Computed values

- orthorhombic Sc6AlGaO2 (#69): HSE06 density of states within about 0.2 eV of the Fermi level 0.414 states/eV per atom
- trigonal VWSi2C4 (#156), at the lattice parameters of NbWSi2C4: PBEsol density of states within about 0.2 eV of the Fermi level 0.336 states/eV per atom
- Sc5PdSi4 (P4/mmm): HSE12+SOC (remark: doubtful: the cell's symmetry or starting geometry may have kept it from a lower structure) density of states within about 0.2 eV of the Fermi level 0.557 states/eV per atom
- tetragonal Hf5MoIr4 (#123): HISS density of states within about 0.2 eV of the Fermi level 0.436 states/eV per atom